Simulation summary

* pristine AlN(10-10), reaction AsH3(g) → AsH2* + H* (dissociative adsorption; AsH2 goes to the Al atom and H to the N atom) at two top atoms that face each other across a trough (bare Al and bare N), 1.23 nm² cell: RPBE//r2SCAN+rVV10 (remark: not checked against measurements) adsorption energy before reaction (negative if bound) -0.40 eV, reaction energy (from the separated reactants to the product) -1.38 eV
* O diffusion along the (21-31) twin boundary in hcp Ru: RPBE (remark: the same calculation in r2SCAN missed its lab check) energy of the substitutional O above the most stable state of O there 0.53 eV, energy of the interstitial O above the most stable state of O there 0.00 eV